DFT results

Mg2Sn2PAs3 (space group Cc) by DFT (r2SCAN) → theoretical density 4.168 g cm⁻³, average distance from each atom to its closest neighbor 2.560 Å, lattice parameter a 11.89 Å, unit cell dimension b 8.520 Å, unit-cell edge length c 8.523 Å, lattice angle β of the conventional cell 90.17 degrees
AlCu2GaO4 (space group P-3m1), (0001)-plane biaxial strain: +0.8% by PET-MAD-S 1.6 (machine-learned potential) → elastic strain energy 1.365 meV/atom, average in-plane stress (tensile positive) 2.579 GPa